Q: What does HISS give for MgYZn₂ (Fm3̄m, no. 225)?
A: The calculated band gap is 0.0 eV.

Q: What does DFT-PBEsol give for Ag₂AlGaS₂Te₂ (P1, no. 1)?
A: The E_form is -0.4 eV/atom.